Crystal	System	Theory	Remark	⁶⁷Zn quadrupolar coupling constant C_Q [MHz]
a-In–Ga–Zn–O with cation ratio In:Ga:Zn = 1:1:4	Zn atom (bonded to 4 O; 3.43 Å from the defect) at an O vacancy (charge 0; the missing O was bonded to 1 In, 1 Ga and 2 Zn; nearest metals Ga at 1.6 Å, Zn at 1.7 Å, In at 2.4 Å, Zn at 2.6 Å and Zn at 3.3 Å)	LAK on r2SCAN geometries	such values missed their lab check; a learned potential made the glass	-18.9